{"compound": "Zr2VRh", "space_group": "P4/mmm, No. 123", "method": "r2SCAN", "Im ε_inter at ħω = 3 eV": 15, "Im ε_inter at ħω = 5 eV": 13}
{"compound": "BaSr3Al8", "space_group": "P3m1, No. 156", "method": "r2SCAN", "volume per atom [A^3/atom]": 24}
{"compound": "TaRu2Te6", "space_group": "C2/m, No. 12", "method": "r2SCAN+rVV10", "maximum ρλ over the transport axes [×10⁻¹⁶ Ω m²]": 86.0, "spin polarization of the current [%]": 13}
{"compound": "ScPd6Bi", "space_group": "P4/mmm", "method": "r2SCAN", "density of electronic states at εF [per eV per atom]": 0.23}
{"compound": "NaBa2AgO4", "space_group": "P4/mmm, No. 123", "method": "r2SCAN", "calculated minimum direct band gap [eV]": 1.19}
{"compound": "NiRhIr2", "space_group": "I-4m2, No. 119", "method": "r2SCAN", "unscreened Drude ħω_p [eV]": 6.18, "minimum principal-axis bare plasma energy ħω_p,min [eV]": 4.41, "plasmonic figure of merit −ε′/ε″ at 633 nm": 0.59, "fraction of incident sunlight absorbed by an opaque specimen [%]": 23, "T_vis of a 10 nm film [%]": 8, "spectral width of the indefinite-permittivity range [eV]": 0.00}
{"compound": "Zr2Se", "space_group": "P4/nmm", "method": "r2SCAN", "Im ε_inter at ħω = 3 eV": 10, "Im ε_inter at ħω = 5 eV": 8.9}
{"compound": "Y2In5Sn", "space_group": "Pbam, No. 55", "method": "r2SCAN", "unscreened Drude ħω_p [eV]": 5.36, "minimum principal-axis bare plasma energy ħω_p,min [eV]": 5.12, "lowest-energy plasmon [eV]": 12.37, "plasmonic figure of merit −ε′/ε″ at 633 nm": 0.66, "fraction of incident sunlight absorbed by an opaque specimen [%]": 27, "T_vis of a 10 nm film [%]": 18}